Simulation summary

Formula & Symmetry & Method & Remark & Result \\
\hline
Ni$_9$Ca$_2$O$_{13}$ & Cm & r²SCAN & the magnetic order is undecided & largest local moment 1.62 μ_B; saturation magnetisation μ_0M_s 0.10 T; abs((N_↑ − N_↓)/(N_↑ + N_↓)) at E$_F$ 95 %; energy of the lowest non-ferromagnetic order relative to the ferromagnetic state -33 meV per magnetic atom \\
VCrCoCaSe$_6$ & C2/m & r²SCAN & the magnetic order is undecided & largest local moment 2.82 μ_B; saturation magnetisation μ_0M_s 0.21 T; abs((N_↑ − N_↓)/(N_↑ + N_↓)) at E$_F$ 41 %; energy of the lowest non-ferromagnetic order relative to the ferromagnetic state 3 meV per magnetic atom \\
Fe$_2$MnV$_3$ & P-3m1 & r²SCAN & - & largest local moment 2.89 μ_B; saturation magnetisation μ_0M_s 0.28 T; abs((N_↑ − N_↓)/(N_↑ + N_↓)) at E$_F$ 61 % \\
CoFeIn2O6 & P3m1 & r2SCAN+U & the magnetic order is undecided & largest local moment 3.85 μ_B; saturation magnetisation μ_0M_s 0.00 T \\